Computed values

Formula & Symmetry & System & Method & Remark & Result \\
\hline
the reaction AlH2(CH3)* → AlH(CH3)* + H* on Al/Cu-terminated θ-CuAl2(101) & - & - & harmonic transition-state theory on r2SCAN+rVV10//rev-vdW-DF2 & the same calculation in rev-vdW-DF2 missed its lab check on barriers & 200 °C forward rate constant, log10(k/s⁻¹) 12.0; 300 °C forward rate constant, log10(k/s⁻¹) 12.2; 400 °C forward rate constant, log10(k/s⁻¹) 12.3; log10 of the reverse rate coefficient in s⁻¹ per surface site at 300 °C, for unit coverages of the reacting species 9.3; log10 γ at 300 °C, γ = reaction probability per gas-surface collision 0.0 \\
GeSe with an amorphous structure & - & reaction Ge-Se + NH3 → Ge-NH2 + H-Se of one molecule with one Ge-Se bond, one representative reaction site, 2.4 Å bond, target Ge linked to 2 Se and 2 Ge, leaving-group Se linked to 2 Ge at 96° to that bond & r2SCAN+rVV10 & a learned potential made the glass; other bonds change too; the attacked bond doesn't fully break & ZPE correction to ΔE_rxn (relative to the separated gas molecule and glass) -0.01 eV \\
gas-phase ion-pair formation e⁻ + GaCl2(hfac) → GaCl2⁺ + hfac⁻ + e⁻ & - & hfac: hexafluoroacetylacetonato & B2GP-PLYP-D3(BJ)//ωB97X-D3(BJ) & not checked against measurements & thermodynamic threshold energy at 0 K 8.59 eV \\
Co(0001) (clean surface) & - & ordered monolayer of the alcohol C18H38O (R-OH → RO* + ½ H2, R = octadecyl), molecules packed at 3.81 per nm², 1 to a cell & optB88-vdW on rev-vdW-DF2 geometries & this kind of calculation missed its lab check; such changes were mostly too negative; noisy by about 0.05 eV & work function change upon coating -1.81 eV \\
amorphous oxide of Ga and Zn in the atomic ratio 1:1 & - & Ga atom (bonded to 4 O; 3.56 Å from the defect) at an O vacancy holding one H (charge -1; as H on metal; the missing O was bonded to 2 Ga and 1 Zn; nearest metals Ga at 1.7 Å, Ga at 2.0 Å, Zn at 2.2 Å, Ga at 3.6 Å and Ga at 3.6 Å) & r²SCAN & such values missed their lab check; a learned potential made the glass; metals trap two of the electrons & nuclear quadrupole coupling constant C_Q of ⁷¹Ga -11.8 MHz; quadrupole asymmetry parameter η 0.22 \\
amorphous oxide with a metal composition of In:Ga:Zn = 2:3:1 & - & Ga atom (bonded to 4 O; 3.97 Å from the defect) at interstitial H (charge -1; as H on metal; nearest metals Zn at 1.6 Å, Zn at 1.8 Å, In at 2.6 Å, Ga at 3.1 Å and Ga at 3.4 Å) & LAK on r2SCAN geometries & such values missed their lab check; a learned potential made the glass; usually not the lowest form at this charge; includes a lasting rearrangement of the glass & nuclear quadrupole coupling constant C_Q of ⁷¹Ga 13.8 MHz \\
Si–Ge bond cleavage in SiH2(GeH3)-GeH3 (a cluster model of SiGe) by OH⁻ in aqueous solution & - & 2 added explicit waters, c(etchant) = 1 mol/L, along the associative path & LC-ωPBE-D3(BJ)/SMD//B3LYP-D4 & this method missed its lab check & ΔG(separated reactants → reactant complex) at 25 °C 28.1 kJ/mol; ΔG of TS1 for Si-O bond formation at 25 °C with respect to the separate reactants 46.8 kJ/mol; G_rel of the 1st intermediate (adduct, T = 25 °C, referenced to separated reactants) 24.9 kJ/mol; ΔG(isolated reactants → transition state 2) for cleavage of the Si–Ge bond at 25 °C 51.3 kJ/mol; relative free energy of the bond-cleaved second intermediate bearing a new group on its center (25 °C, sum of isolated reactants set to zero) 21.1 kJ/mol; free energy of the third activated complex (H transfer) relative to the sum of the individual reactant free energies at 25 °C 24.8 kJ/mol \\
amorphous In-Ga-Zn oxide (In:Ga:Zn = 2:1:3) & - & Ga atom (bonded to 4 O; 3.62 Å from the defect) at an O vacancy holding one H (charge +1; as H on metal; the missing O was bonded to 1 In, 1 Ga and 2 Zn; nearest metals Zn at 1.8 Å, Zn at 1.9 Å, In at 2.2 Å, Ga at 2.3 Å and Zn at 3.4 Å) & LAK on r2SCAN geometries & such values missed their lab check; a learned potential made the glass & nuclear quadrupole coupling constant C_Q of ⁷¹Ga 14.9 MHz \\
amorphous oxide of Ga and Zn in the atomic ratio 1:2 & - & Zn atom (bonded to 3 O and 1 H; to 4 O without the defect; 1.97 Å from the defect) at an O vacancy holding two H (charge 0; as two H on metals; the missing O was bonded to 1 Ga and 3 Zn; nearest metals Ga at 1.8 Å, Zn at 2.1 Å, Zn at 2.2 Å, Zn at 3.1 Å and Zn at 3.2 Å) & r²SCAN & not checked against measurements; a learned potential made the glass; includes a lasting rearrangement of the glass; with the core hole its sign may differ & initial-state ΔBE(Zn 1s) vs. the Zn mean in the defect-free film 0.67 eV; initial-state chemical shift of the Zn 1s XPS binding energy from the same atom's defect-free value 0.76 eV \\
reaction SiH3CH3* → CH3* + SiH3* on Si-terminated CoSi2(111) precovered with 0.7 iPr-dad per nm² & - & 1.49 nm² cell, iPr-dad: 1,4-diisopropyl-1,4-diazabutadiene & harmonic transition-state theory on optB88-vdW//rev-vdW-DF2 & the same calculation in rev-vdW-DF2 missed its lab check on clean surfaces' barriers & 200 °C forward rate constant, log10(k/s⁻¹) -9.6; 300 °C forward rate constant, log10(k/s⁻¹) -5.9; 400 °C forward rate constant, log10(k/s⁻¹) -3.3; log10 of the reverse rate coefficient in s⁻¹ per surface site at 300 °C, for unit coverages of the reacting species -10.0; log10 of the reactive sticking coefficient at 300 °C, neglecting site blocking by the layer -16.9 \\
θ-phase TaN(0001) with one monolayer of NH occupying the lattice sites of the next N layer & - & reaction N-Ta(NtBu)(NEt2)2* + NH2 → N-Ta(NtBu)(NEt2)(NEtCHMe)* + NH3 (hydrogen abstraction by a radical; following N-H* + Ta(NtBu)(NEt2)3 → N-Ta(NtBu)(NEt2)2* + HNEt2; the grafted Ta is bonded to one N of the surface), 0.89 nm² surface cell & RPBE//r2SCAN+rVV10 & not checked against measurements; its electronic state is in doubt; the path ends above the lowest product, and the step's own rise may be far lower & overall reaction barrier, maximum energy rise from any state to a subsequent state, including product desorption 0.14 eV \\
reaction Ni(dmap)2* → Ni(dmap)* + dmap* on Al/Ni-terminated NiAl(110) precovered with 1.8 CH3CH(CH2)CH3 per nm² & - & 1.64 nm² cell, dmap: 1-dimethylamino-2-propoxide & RPBE//rev-vdW-DF2 & the path may rise further; any barrier to entering the layer is left out; only an estimate, as no saddle converged; DFT didn't follow the whole path & TS energy vs. gas-phase reactant 0.23 eV \\
beta-Si3N4 & - & Si_N–B_Si pair, 3-coordinate N site, mean N–Si bond length 1.73 Å, spin-only moments 0 μB (charge +2) and 1 μB (charge +1) & HSE06 & - & (+2/+1) double donor level above the valence band 1.52 eV; (+2/+1) double donor level below the conduction band 4.24 eV \\
amorphous In-Zn oxide (In:Zn = 2:1) & - & O atom (bonded to 3 In and 1 Zn; 2.96 Å from the defect) at interstitial H (charge -1; as H on metal; nearest metals Zn at 1.8 Å, In at 1.9 Å, Zn at 2.3 Å, Zn at 2.9 Å and In at 3.5 Å) & r²SCAN & not checked against measurements; a learned potential made the glass; usually not the lowest form at this charge; without the cell's charged background, about 0.2 eV higher per unit of positive charge; with the core hole its sign may differ & initial-state ΔBE(O 1s) vs. the O mean in the defect-free film 0.25 eV; initial-state chemical shift of the O 1s XPS binding energy from the same atom's defect-free value 0.03 eV \\
glassy Ga2O3 & - & Ga atom (bonded to 5 O; to 6 O without the defect; 2.38 Å from the defect) at interstitial H (charge +1; as a hydroxyl; nearest metals Ga at 2.3 Å, Ga at 2.4 Å, Ga at 2.4 Å, Ga at 2.5 Å and Ga at 2.9 Å) & r²SCAN & not checked against measurements; a learned potential made the glass; without the cell's charged background, about 0.2 eV higher per unit of positive charge; with the core hole its sign may differ & initial-state ΔBE(Ga 1s) vs. the Ga mean in the defect-free film 0.19 eV; initial-state chemical shift of the Ga 1s XPS binding energy from the same atom's defect-free value 0.51 eV \\
gas-phase dissociation La(NEtMe)2(OH) → La(NEtMe)2 + OH & - & - & ωB97M-V//ωB97X-D3(BJ) & not checked against measurements & bond strength (BDE, 0 K) 5.34 eV \\
Zr on the Ti site at the (113) twin boundary in C54 TiSi2 & - & Γ = 1/0.72 atoms/nm², orthorhombic axes labelled so that a < b < c & RPBE & not checked against measurements; the fracture surfaces are metastable & Rice-Wang change in cleavage work per impurity atom (negative when embrittling), impurity at its minimum-energy site on either cleaved surface -0.18 eV \\
AlN & - & Ga_Al–Ca_Al pair, q = +1, S = 1, approximate C1 symmetry & HSE06 & - & total net spin on aluminum atoms 0.00 electrons; total net spin on calcium atoms 0.10 electrons; total net spin on gallium atoms -0.01 electrons; total net spin on nitrogen atoms 1.91 electrons \\
a-InGaZnO4 terminated by OH at an areal density of 6.9 nm⁻² & - & band of the rock of CH3 bonded to C (mixed with the C-C stretch of CH3 bonded to C; the highest in wavenumber of 3 such; one mode per cell) at the reacting site before the step O-H* + O-SiH2(NHtBu)* → (O)2SiH2* + tBuNH2 (earlier: SiH2(NHtBu)2 binds at O-H and loses NHtBu as tBuNH2), cell area 1.2 nm² & GGA-PBEsol & not checked against measurements; one small patch, and a learned potential made the glass & IR intensity per cell with the field normal to the surface 0.1 km/mol \\
N2O(ads) → NO(ads) + N(ads) on Me-amd-precovered (3.1 nm⁻²) Ru(0001) & - & 1.59 nm² cell, Me-amd: N,N'-dimethylacetamidinate & RPBE//rev-vdW-DF2 & the reactant is unbound in this method, so this means little; the top lies below the separated reactants or products & activation energy from the adsorbed reactant -0.05 eV \\
Ti2N & P42/mnm & Cd migration by the vacancy mechanism, on Ti's site, paired with a vacancy of Ti & r²SCAN & - & local magnetic moment on Cd in the most stable configuration 0 μ_B; relaxation volume Ω_rel of the lowest-energy state 2.0 Å³; minimum Cd-N distance in the ground state 2.45 Å; minimum Cd-Ti distance in the ground state 2.73 Å \\
Si–H bond cleavage in the silicon cluster model Si(SiH3)2F-H by NH2O⁻ in aqueous solution & - & 3 added explicit waters, c(etchant) = 1 mol/L, along the associative path & LC-ωPBE-D3(BJ)/SMD//B3LYP-D4 & this method missed its lab check; the change with temperature is unreliable & log10 of the reaction rate per bond in 1/s from the Eyring equation at 80 °C with 1 M etchant 0.8 \\
Ti adsorbed on free-standing single-layer TiS3 & - & - & rev-vdW-DF2 & depends on the cell's size; such values missed their lab check & (+2/+1) double donor level above the valence band -0.57 eV; (+2/+1) double donor level below the conduction band 0.87 eV; absolute (+2/+1) transition level (vacuum level = 0) -6.15 eV \\
amorphous oxide of In and Ga in the atomic ratio 1:5 & - & O atom (bonded to 2 In and 1 Ga at 1.88 to 2.09 Å), quenched structure 3, no defects & r2SCAN with semicore states & such values missed their lab check; a learned potential made the glass & C_Q (e²qQ/h) of ¹⁷O 6.16 MHz \\
HfZrO4 & Pc & H_i–La_Zr pair, polar orthorhombic phase, Hf and Zr in alternate (001) planes, charge +1, spin 1/2, about C1 symmetry, nucleus: La with 8 O at 2.30 to 2.91 Å and 1 H at 2.92 Å, part of the defect, 2.31 Å from the atom with the most spin & r2SCAN on HSE06 geometries & a lower, rearranged state exists & net spin within the atom's Voronoi cell 0.034 electrons \\
surface-hydroxylated (0001) α-Al2O3 (areal density of bridging OH = 15.3 nm⁻²) & - & C atom (in C4H13AlN; bonded to 3 H and N; one of 2 alike) of the adsorbed product of the step O-H* + AlH3(NEtMe2) → O-AlH2(NEtMe2)* + H2, surface concentration Γ = 0.73 nm⁻² & HSE06 ΔSCF on r2SCAN+rVV10 geometries & its lab check passed, but had no case like this; the product may have lower forms & C 1s binding energy (referenced to the vacuum level of the adsorbate-free surface, calibrated to one measured line) 290.20 eV \\
Ta2C & P-3m1 & interstitial Ir & RPBE on r2SCAN geometries & not checked against measurements & Ir defect formation energy (reference: elemental bulk Ir) 5.09 eV \\
NbSi2 & P6222 & vacancy-mediated migration of magnesium, Si-site substitutional–vacancy pair, vacancy also on the Si site & r²SCAN & - & magnesium Bader net charge in the minimum-energy state 1.56 e; local magnetic moment on Mg in the most stable configuration 0 μ_B; relaxation volume Ω_rel of the lowest-energy state 5.0 Å³; minimum Mg-Si distance in the ground state 2.56 Å; minimum Mg-Nb distance in the ground state 2.77 Å \\
reaction Ni(tmeda)Cl2(g) → Ni(s) + 5/2 C(s) + N2(g) + 7/2 CH4(g) + 2 HCl(g) & - & tmeda: tetramethylethylenediamine & RPBE//rev-vdW-DF2 & this method missed its lab check, putting depositions too far uphill & reaction energy from total electronic energies -2.02 eV; reaction free energy at 200 °C with each gas at 1 bar -6.52 eV; reaction free energy at 300 °C with each gas at 1 bar -7.32 eV; reaction free energy at 400 °C with each gas at 1 bar -8.12 eV \\
adsorbate-free Mo (110) facet & - & surface Mo atom (bonded to 10 Mo, and to Si and I of the adsorbate; 0.1 Å above the adsorbate-free surface's top heavy atom; one of 3 alike) beside reacted SiI4 (split into Si (on Mo) and 4 × I (on Mo)), surface concentration Γ = 0.89 nm⁻² & PBEsol ΔSCF on r2SCAN+rVV10 geometries & its lab check passed, but had no case like this; other products may be lower & Mo 3d5/2 core-level binding energy (CLBE, Fermi-level reference, aligned to one measured peak) 227.75 eV; molybdenum 3d5/2 core-electron binding energy shift (ΔCEBE) from the same level in the substrate -0.15 eV \\
c-In2O3 & - & Si_In–Mg_In pair, q = 0, point group C1 & PBEsol at r2SCAN's lattice & the structure may be metastable in r2SCAN; further local modes may be missing & mean separation of the defect's silicon atom from 4 neighbouring oxygen atoms 1.712 Å; mean separation of the defect's magnesium atom from 3 neighbouring oxygen atoms 2.108 Å \\
a-Al2O3-coated a-In3GaZn2O8 & - & O atom (bonded to 3 Al at 1.74 to 1.91 Å; 2.8 Å from the defect's centre; 3.2 Å into the amorphous Al2O3 from the interface) at an O vacancy with added N (charge 0; spin moment 1 μB; 5.3 Å into the amorphous Al2O3 from the interface) in a stack & HSE06 ΔSCF & atoms' shifts narrowly missed their lab check; one small model of the interface; the mean of any spin-split line & O 1s core-electron binding energy shift (ΔCEBE), zeroed at the interior average of the amorphous Al2O3 film without the defect -0.41 eV \\